First-principles data

When monoclinic C13H18N2O4 in Cc is calculated with r2SCAN+rVV10, the Pugh's ductility index (B/G) is 2.88, the longitudinal speed of sound is 3.67 km s⁻¹, the sound velocity vT (shear mode) is 1.79 km s⁻¹, the mean sound speed is 2.01 km s⁻¹, the Debye temperature is 290 K and the minimum lattice thermal conductivity is 0.95 W/mK.
When cubic Ir3Sn7 in Im-3m is calculated with r2SCAN meta-GGA (remark: metallic, and in good metals electrons carry most of the heat), the Pugh's ductility index (B/G) is 1.74, the longitudinal speed of sound is 4.52 km s⁻¹, the sound velocity vT (shear mode) is 2.58 km s⁻¹, the mean sound speed is 2.86 km s⁻¹, the Debye temperature is 309 K and the minimum lattice thermal conductivity is 0.71 W/mK.
When orthorhombic CaCuZn in Pnma is calculated with r2SCAN meta-GGA (remark: metallic, and in good metals electrons carry most of the heat), the Pugh's ductility index (B/G) is 2.83, the longitudinal speed of sound is 4.16 km s⁻¹, the sound velocity vT (shear mode) is 2.04 km s⁻¹, the mean sound speed is 2.29 km s⁻¹, the Debye temperature is 254 K and the minimum lattice thermal conductivity is 0.64 W/mK.
When orthorhombic Ge2O7S in Pmn2_1 is calculated with r2SCAN+rVV10, the Pugh's ductility index (B/G) is 1.82, the longitudinal speed of sound is 3.60 km s⁻¹, the sound velocity vT (shear mode) is 2.03 km s⁻¹, the mean sound speed is 2.26 km s⁻¹, the Debye temperature is 279 K and the minimum lattice thermal conductivity is 0.73 W/mK.
When rhombohedral Al4CrPt2 in R-3m is calculated with r2SCAN meta-GGA (remark: metallic, and in good metals electrons carry most of the heat), the Pugh's ductility index (B/G) is 1.75, the longitudinal speed of sound is 5.70 km s⁻¹, the sound velocity vT (shear mode) is 3.24 km s⁻¹, the mean sound speed is 3.60 km s⁻¹, the Debye temperature is 432 K and the minimum lattice thermal conductivity is 1.1 W/mK.
We ran r2SCAN+rVV10 on rhombohedral magnesium selenide (MgSe) in R3m and found that its Pugh's ductility index (B/G) is 3.00, its longitudinal speed of sound is 4.72 km s⁻¹, its sound velocity vT (shear mode) is 2.27 km s⁻¹, its mean sound speed is 2.55 km s⁻¹, its Debye temperature is 256 K and its minimum lattice thermal conductivity is 0.59 W/mK.
When cubic FeGa3La in Pm-3m is calculated with r2SCAN meta-GGA (remark: metallic, and in good metals electrons carry most of the heat), the Pugh's ductility index (B/G) is 1.61, the longitudinal speed of sound is 4.56 km s⁻¹, the sound velocity vT (shear mode) is 2.66 km s⁻¹, the mean sound speed is 2.95 km s⁻¹, the Debye temperature is 325 K and the minimum lattice thermal conductivity is 0.75 W/mK.
We ran r2SCAN meta-GGA on PrCoGe2 in Cmcm (remark: metallic, and in good metals electrons carry most of the heat) and found that its Pugh's ductility index (B/G) is 1.82, its longitudinal speed of sound is 4.68 km s⁻¹, its sound velocity vT (shear mode) is 2.63 km s⁻¹, its mean sound speed is 2.93 km s⁻¹, its Debye temperature is 328 K and its minimum lattice thermal conductivity is 0.78 W/mK.
We ran r2SCAN meta-GGA on orthorhombic Au5Mg6Rh in Cmmm (remark: metallic, and in good metals electrons carry most of the heat) and found that its Pugh's ductility index (B/G) is 3.29, its longitudinal speed of sound is 3.69 km s⁻¹, its sound velocity vT (shear mode) is 1.72 km s⁻¹, its mean sound speed is 1.93 km s⁻¹, its Debye temperature is 224 K and its minimum lattice thermal conductivity is 0.60 W/mK.
When monoclinic Cu3Te4 in C2/m is calculated with r2SCAN+rVV10 (remark: metallic, and in good metals electrons carry most of the heat), the Pugh's ductility index (B/G) is 1.93, the longitudinal speed of sound is 2.71 km s⁻¹, the sound velocity vT (shear mode) is 1.50 km s⁻¹, the mean sound speed is 1.67 km s⁻¹, the Debye temperature is 173 K and the minimum lattice thermal conductivity is 0.38 W/mK.
When orthorhombic Rh6TaZn5 in Cmmm is calculated with r2SCAN meta-GGA (remark: metallic, and in good metals electrons carry most of the heat), the Pugh's ductility index (B/G) is 2.46, the longitudinal speed of sound is 5.29 km s⁻¹, the sound velocity vT (shear mode) is 2.71 km s⁻¹, the mean sound speed is 3.04 km s⁻¹, the Debye temperature is 378 K and the minimum lattice thermal conductivity is 1.0 W/mK.
We ran r2SCAN meta-GGA on tetragonal BaCaCuSr2 in P4/mmm (remark: metallic, and in good metals electrons carry most of the heat) and found that its Pugh's ductility index (B/G) is 1.77, its longitudinal speed of sound is 3.14 km s⁻¹, its sound velocity vT (shear mode) is 1.78 km s⁻¹, its mean sound speed is 1.98 km s⁻¹, its Debye temperature is 166 K and its minimum lattice thermal conductivity is 0.29 W/mK.
When tetragonal AuRh2Zr in P4/mmm is calculated with r2SCAN meta-GGA (remark: metallic, and in good metals electrons carry most of the heat), the Pugh's ductility index (B/G) is 2.13, the longitudinal speed of sound is 5.16 km s⁻¹, the sound velocity vT (shear mode) is 2.77 km s⁻¹, the mean sound speed is 3.10 km s⁻¹, the Debye temperature is 366 K and the minimum lattice thermal conductivity is 0.94 W/mK.
We ran r2SCAN meta-GGA on cubic Fe6SnY12 in Im-3 (remark: metallic, and in good metals electrons carry most of the heat) and found that its Pugh's ductility index (B/G) is 2.07, its longitudinal speed of sound is 4.13 km s⁻¹, its sound velocity vT (shear mode) is 2.24 km s⁻¹, its mean sound speed is 2.50 km s⁻¹, its Debye temperature is 254 K and its minimum lattice thermal conductivity is 0.56 W/mK.
We ran r2SCAN+rVV10 on Ba2ZnS3 in Pnma and found that its Pugh's ductility index (B/G) is 1.75, its longitudinal speed of sound is 4.38 km s⁻¹, its sound velocity vT (shear mode) is 2.49 km s⁻¹, its mean sound speed is 2.77 km s⁻¹, its Debye temperature is 277 K and its minimum lattice thermal conductivity is 0.59 W/mK.
When tetragonal Fe4Ge2Yb in P4_2/mnm is calculated with r2SCAN meta-GGA (remark: metallic, and in good metals electrons carry most of the heat), the Pugh's ductility index (B/G) is 2.41, the longitudinal speed of sound is 4.53 km s⁻¹, the sound velocity vT (shear mode) is 2.34 km s⁻¹, the mean sound speed is 2.62 km s⁻¹, the Debye temperature is 315 K and the minimum lattice thermal conductivity is 0.84 W/mK.
We ran r2SCAN+rVV10 on tetragonal cesium tetrachloroplatinate(II) (Cs2PtCl4) in P4/mmm and found that its Pugh's ductility index (B/G) is 1.71, its longitudinal speed of sound is 2.41 km s⁻¹, its sound velocity vT (shear mode) is 1.38 km s⁻¹, its mean sound speed is 1.53 km s⁻¹, its Debye temperature is 139 K and its minimum lattice thermal conductivity is 0.27 W/mK.
We ran r2SCAN meta-GGA on SrFeAl11 in C2/m (remark: metallic, and in good metals electrons carry most of the heat) and found that its Pugh's ductility index (B/G) is 1.72, its longitudinal speed of sound is 6.46 km s⁻¹, its sound velocity vT (shear mode) is 3.69 km s⁻¹, its mean sound speed is 4.10 km s⁻¹, its Debye temperature is 474 K and its minimum lattice thermal conductivity is 1.2 W/mK.
When BaZnMn2F8 in P2/m is calculated with r2SCAN+U, the Pugh's ductility index (B/G) is 3.14, the longitudinal speed of sound is 4.15 km s⁻¹, the sound velocity vT (shear mode) is 1.96 km s⁻¹, the mean sound speed is 2.21 km s⁻¹, the Debye temperature is 269 K and the minimum lattice thermal conductivity is 0.76 W/mK.
We ran r2SCAN meta-GGA on cubic Nb6SnTa in Pm-3 (remark: metallic, and in good metals electrons carry most of the heat) and found that its Pugh's ductility index (B/G) is 2.26, its longitudinal speed of sound is 5.42 km s⁻¹, its sound velocity vT (shear mode) is 2.86 km s⁻¹, its mean sound speed is 3.20 km s⁻¹, its Debye temperature is 360 K and its minimum lattice thermal conductivity is 0.89 W/mK.
When tetragonal InPd7Si2 in I4/mmm is calculated with r2SCAN meta-GGA (remark: metallic, and in good metals electrons carry most of the heat), the Pugh's ductility index (B/G) is 3.10, the longitudinal speed of sound is 4.97 km s⁻¹, the sound velocity vT (shear mode) is 2.36 km s⁻¹, the mean sound speed is 2.66 km s⁻¹, the Debye temperature is 317 K and the minimum lattice thermal conductivity is 0.87 W/mK.
We ran r2SCAN meta-GGA on orthorhombic BaCu3Zn2 in Cmcm (remark: metallic, and in good metals electrons carry most of the heat) and found that its Pugh's ductility index (B/G) is 2.56, its longitudinal speed of sound is 3.81 km s⁻¹, its sound velocity vT (shear mode) is 1.93 km s⁻¹, its mean sound speed is 2.17 km s⁻¹, its Debye temperature is 245 K and its minimum lattice thermal conductivity is 0.62 W/mK.
We ran r2SCAN+rVV10 on rhombohedral KTe2Y in R-3m and found that its Pugh's ductility index (B/G) is 1.58, its longitudinal speed of sound is 3.61 km s⁻¹, its sound velocity vT (shear mode) is 2.12 km s⁻¹, its mean sound speed is 2.35 km s⁻¹, its Debye temperature is 214 K and its minimum lattice thermal conductivity is 0.41 W/mK.
When orthorhombic BiO8PRb2W in Ibca is calculated with r2SCAN meta-GGA, the Pugh's ductility index (B/G) is 2.57, the longitudinal speed of sound is 3.83 km s⁻¹, the sound velocity vT (shear mode) is 1.94 km s⁻¹, the mean sound speed is 2.17 km s⁻¹, the Debye temperature is 249 K and the minimum lattice thermal conductivity is 0.64 W/mK.